Computed values

crystal	space group	case	functional	remark	result
Cr5O12	P213	(111) surface	r2SCAN+U	-	energy change upon H2O adsorption on a metal or metalloid ion -1.46 eV
monoclinic NiPt3Si4	P21/m	-	GGA-PBEsol	-	compression modulus 195 GPa
Mg5VO6	C2/m	-	r2SCAN+U (on a learned potential's structures, which DFT didn't relax again where its forces were small, with any size correction from that potential's own relaxations)	here with no correction for the supercell's size	Em (O vacancy, 3D) 2.68 eV
monoclinic PdHfTi2S6	Cm	-	r2SCAN meta-GGA	-	volume per atom 20 Å3/atom
monoclinic NaAg2Mg2Ga3S8	P2	-	derived from HSE06, and from the study of doping limits (r2SCAN, against HSE06's band edges)	-	energy difference between the n-type and p-type doping limits 0.62 eV
orthorhombic ScHf2N	C2221	(130) face	r2SCAN meta-GGA	-	surface formation energy 1.9 J m-2
tetragonal Mo2Si	I4/mcm	-	r2SCAN meta-GGA	-	volume per atom 14 Å3/atom
monoclinic Rb5Ce2GdS8	Cm	-	r2SCAN+rVV10	-	E_f -1.9 eV/atom
cubic Ca6Cu22Cd	Fm-3m	-	r2SCAN meta-GGA	-	magnetic moment per atom 0.0 μB/atom
Li3InSe2Cl2	P-4m2	(114) surface	r2SCAN+rVV10	-	surface formation energy 0.5 J m-2
tetragonal Ta10NbPd	P4/mmm	-	GGA-PBEsol	-	magnetic moment per atom 0.0 μB/atom
monoclinic MgSnO2(OH)2	Pm	-	r2SCAN+rVV10	-	magnetic moment per atom 0.0 μB/atom
triclinic GaS2	P-1	-	DD-r2SCANH with spin-orbit coupling	-	calculated electronic band gap 2.7 eV
KCu2AsSe4	I-42m	-	r2SCAN+rVV10	-	weighted surface energy γ̄ (Wulff shape) 0.22 J m-2; fraction of the Wulff shape covered by the predominant {hkl} family 51 %; equilibrium crystal shape (ECS) flatness 1; elongation of the equilibrium morphology 1.44; Wulff crystal sphericity 0.86; 5 nm particle formation energy -0.321 eV/atom
Ti2Mo7CuGe5C6	P31m	-	r2SCAN meta-GGA	-	compression modulus 189 GPa
orthorhombic YCoAl	Pnma	(101) face	the study of a molecule's splitting in DFT (RPBE, on a path from the gas that only a learned potential relaxed)	on (101)	RPBE activation energy for N2 dissociation from the gas phase 0.00 eV
monoclinic ZnBeSi2N4	Pc	-	r2SCAN meta-GGA	-	shear modulus μ 150 GPa; Young's modulus (Y) 368 GPa
orthorhombic TiNb2Co2NiSi3	Pnma	-	r2SCAN meta-GGA	-	mass density 6.96 g/cm3; cohesive energy Ec 5.82 eV/atom; electronic density of states at the Fermi level N(EF) 0.282 per eV per atom
rhombohedral (XeF2)(TeF6)	R-3	(10-14) face	r2SCAN+rVV10	perhaps lowered by a distortion	surface formation energy 0.0 J m-2
monoclinic SrAlSiN3	Cc	-	HSE06 hybrid DFT	-	calculated minimum vertical gap between the valence and conduction bands 4.74 eV
monoclinic chromium diselenide	C2/m	-	r2SCAN meta-GGA	the magnetic order is undecided	maximum atomic magnetic moment μ_max 2.52 μ_B; saturation magnetic polarisation Js 0.00 T; absolute spin polarisation at the Fermi level 0.00 %
orthorhombic Ca4SnO2	Pnma	-	HSE06 hybrid DFT	-	calculated electronic band gap 0.0 eV
tetragonal Zr5AgIn2	I4/mcm	(101) face	r2SCAN meta-GGA	-	surface formation energy 1.5 J m-2
Ba2CaO2I2	I4/mmm	-	HSEsol	-	calculated electronic band gap 4.4 eV
cubic ordered GaSb0.125As0.875	F-43m	-	r2SCAN meta-GGA	-	volume per atom 23 Å3/atom
trigonal ordered AlAs0.25P0.75	P3m1	interstitial H atom	r2SCAN+rVV10, against HSE06's band edges	-	EC − ED 1.36 eV; acceptor level position above Ev 1.02 eV; deepest defect level measured from the nearest band edge 1.02 eV; formation energy of interstitial H⁺ with the Fermi level at the valence band maximum 1.13 eV
orthorhombic MnFe4Co2Al	Pmma	-	r2SCAN meta-GGA	-	mass density 7.37 g/cm3; energy above the lowest-energy combination of other phases 22 meV per atom; cohesive energy Ec 4.57 eV/atom; electronic density of states at the Fermi level N(EF) 0.42 per eV per atom
Sr2CoTaO6	Fm-3m	-	r2SCAN meta-GGA	-	compression modulus 191 GPa
orthorhombic RhPd2Au3Be4	Amm2	-	r2SCAN meta-GGA	-	compression modulus 177 GPa
Er6MgGe2S14	P3	-	r2SCAN meta-GGA	4f moments left out	magnetic moment per atom 0.0 μB/atom
trigonal Pt2SnO6	P-31m	-	r2SCAN+rVV10	-	interlayer slip barrier per unit area 4.21 meV Å⁻²; energy barrier for interlayer sliding at the more resistant gap if two exist 4.21 meV Å⁻²
orthorhombic ZrCoSi	Pnma	-	GGA-PBEsol	-	mass density 6.86 g/cm3; energy above the lowest-energy combination of other phases -48 meV per atom; electronic density of states at the Fermi level N(EF) 0.70 per eV per atom